Formula	Symmetry	Case	measured	Theory	Remark	Formation enthalpy [eV per atom]
MgZn3O4	I4/mmm, no. 139	-	-	HSE06 hybrid DFT	-	-1.76
InGa4AsSb4	R3m	-	-	r2SCAN meta-GGA	-	-0.23
Zr2Ta2WC5	C2/m, no. 12	-	-	PET-MAD-S 1.6 (machine-learned potential)	-	-0.70
NiAu2Zn3	P4/mmm, no. 123	-	-	PET-OMat-S (machine-learned potential)	-	-0.22
La2AgSi3	P-6m2, no. 187	-	-	DFT-LDA	doubtful: it includes the strain energy of another functional's geometry	-0.62
RuOs2Pd4	C2/m, no. 12	-	-	r2SCAN+SOC	doubtful: it includes the strain energy of another functional's geometry	0.18
Ag2AuNTe4	P-421m, no. 113	-	-	HSE06 hybrid DFT	-	0.36
RaSr2F6	I4/mmm, no. 139	-	-	PET-MAD-S 1.6+D3(BJ) (machine-learned potential)	-	-4.23
Zn2HgSe3	P1	-	-	PET-OMat-S+D3(BJ) (machine-learned potential)	-	-0.39
YTi2Co3	P4/mmm, no. 123	-	-	r2SCAN+rVV10	-	-0.20
InGa2AlP4	P-42m, no. 111	-	-	TPSS	doubtful: it includes the strain energy of another functional's geometry	-0.40
Cu2SeTe	I-42d, no. 122	-	-	PET-MAD-S 1.6 (machine-learned potential)	-	-0.14
Ba2Sc2CuAgSe6	Pm, no. 6	-	-	SCAN+rVV10	doubtful: it includes the strain energy of another functional's geometry	-1.66
Ca2GeS4	Fddd, no. 70	-	-	rMS-RPBEl	doubtful: it includes the strain energy of another functional's geometry	-1.33
CaC12	P6/mmm	sheet, 1 layer	-	SCAN+rVV10	doubtful: it includes the strain energy of another functional's geometry	-0.05
Ni5Ru3	Amm2, no. 38	-	-	r2SCAN+rVV10	doubtful: it includes the strain energy of another functional's geometry	0.16
Y2NiGe2	C2/m, no. 12	-	-	rVV10	doubtful: it includes the strain energy of another functional's geometry	-0.74
TiFeP	P-62m, no. 189	-	-	DFT (PBEsol)	-	-1.15
BiSb7O14	P1, no. 1	-	-	DFT (PBEsol)	-	-1.42
Sr2MgAg	P4/mmm, no. 123	-	-	HSE06 hybrid DFT	doubtful: it includes the strain energy of another functional's geometry	-0.11
CsBr	P63/mmc	-	CsBr (CsCl type, Pm-3m): formation enthalpy = -94.3 kcal/mol, or -2.04 eV/atom (298 K)	HSE06 hybrid DFT	-	-1.95
ScTi2Ru3	P4/mmm, no. 123	-	-	mBEEF	doubtful: it includes the strain energy of another functional's geometry	-0.81
Ti4GaGeN2	P-6m2	-	-	vdW-DF3-opt1	doubtful: it includes the strain energy of another functional's geometry	-1.38
Sc5SnTe5	C2/m, no. 12	-	-	HSE06 hybrid DFT	doubtful: it includes the strain energy of another functional's geometry	-1.29
In4Ga4Se7Te	Pm, no. 6	-	-	r2SCAN+rVV10	doubtful: it includes the strain energy of another functional's geometry	-0.61
ZnSnO3 (zinc metastannate)	R32, no. 155	-	-	HSE06 hybrid DFT	-	-1.56
Mo2Cr3C2	C2/m, no. 12	-	-	DFT (PBEsol)	-	-0.15
Au6Mg5Cu3	Amm2, no. 38	-	-	r2SCAN meta-GGA	-	-0.30
Ca3Bi3As2PS3	Cm, no. 8	-	-	HSE06 hybrid DFT	-	-0.98
Ba3NiRu2Ir3Sb6	F222, no. 22	-	-	r2SCAN meta-GGA	-	-0.55
Ba3Al2GeSi	Imm2	-	-	r2SCAN meta-GGA	-	-0.53
Hg2Zn5S6Se	Cm, no. 8	-	-	DFT-LDA	doubtful: it includes the strain energy of another functional's geometry	-0.70